Calculated properties

When Au₅Sn₄ (I4/m) is calculated with DFT-r2SCAN (remark: doubtful: it includes the strain energy of another functional's geometry), the ΔHf is -0.01 eV atom⁻¹.
When a (11-20) slab of La₃GeS₂ (P-3m1) (film thickness 6.4 Å) is calculated with SOGGA, the vacuum work function is 2.93 eV.
We ran DFT-HSE06 on WMoO₆ (Pm) (remark: doubtful) and found that its average electron effective mass is 0.75 m_e.
When CaGa₃Al (I4mm) is calculated with DFT-r2SCAN, the mean atomic volume is 20.2 Å^3/atom.
When a neutral Ge-on-Si antisite (site 1 of 5) in Ge2Si9C (Cm) (48-atom cell, from the pure elements) is calculated with DFT-r2SCAN, the defect formation energy is 0.24 eV.
When the Auᵢ× defect in CaPd₄Au₈ (C2/m) (periodic cell with 26 atoms) is calculated with mBEEF, the electronic density of states near the Fermi level (within about 0.4 eV) is 0.374 states/eV per atom.
When the Al_Zn defect (site 3 of 3) in HgZn₃Te₄ (R3m) (with 16.7% aluminum) is calculated with r2SCAN+D4, the theoretical energy gap between occupied and unoccupied states is 0.000 eV.
When a (110) slab of Zr₃Ti₂Ag (P4/mmm) (film thickness 10.8 Å) is calculated with DFT-r2SCAN, the theoretical band-gap energy is 0.00 eV.
We ran DFT-PBEsol on NiAl₂O₄ (I4₁/amd) and found that its a is 5.706 Å and its c-axis lattice parameter is 8.068 Å.
We ran DFT-PBEsol on the V_Sn× defect in Ba₃Zn₂Sn₂ (C2/m) (periodic cell with 28 atoms) and found that its electronic density of states near the Fermi level (within about 0.4 eV) is 0.701 states/eV per atom.
When the Ca_Co defect in beta-Co (site fraction 1/27) is calculated with DFT (LDA) (remark: doubtful: it includes the strain energy of another functional's geometry), the substitution energy E_sub is 2.31 eV.
We ran MS-PBEl on the (10-10) surface of WB4 (P63/mmc) (10.2 Å film) and found that its vacuum work function is 5.24 eV.
When TaNb₂MoAs₈ (Pm) is calculated with DFT-r2SCAN, the theoretical band-gap energy is 0.00 eV.
When the Neᵢ× defect in Y₃Si₄ (Cmcm) (28-atom supercell, Si-rich conditions) is calculated with PET-MAD-S 1.6 (machine-learned potential), the defect formation energy is 3.06 eV.
When a neutral Rh vacancy in SrRhSn (P4/nmm) (24-atom cell, from the pure elements) is calculated with DFT-HSE06 (remark: doubtful: it includes the strain energy of another functional's geometry), the defect formation energy is 1.32 eV.
We ran DFT-HSE06 on the Bi_Te defect (next to 2 Ac, 3 Na and 1 Sb) in Na₂AcSbTe₄ (P2/m) (site fraction 1/16) (remark: doubtful: the cells may differ in a second way, such as a distortion that only some of them made, so their differences needn't come from the stated change) and found that its theoretical maximum gap around the Fermi energy is 1.223 eV.